With hybrid DFT (HSE06), we obtain for AgAl₃Te₅ (space group Cm) a V/N of 32.1 Å³ per atom.
With DFT (PBE), we obtain for SnS₂ (space group P-3m1) a magnetic moment per atom of 0.00 μB per atom.